DFT results

crystal, symmetry, method, result
KAlGeO4, I-4, SevenNet-0+D3(BJ) (machine-learned potential), elastic tensor component C44 12.03 GPa; ν_VRH 0.336; longitudinal sound velocity vl (polycrystalline) 5.060 km s⁻¹; transverse acoustic velocity vT in polycrystalline form 2.516 km s⁻¹; Debye temperature from elastic wave velocities 332.6 K
tetragonal Ba2TaS2Se2, I4/mmm, rMS-RPBEl, heat of formation -1.56 eV atom⁻¹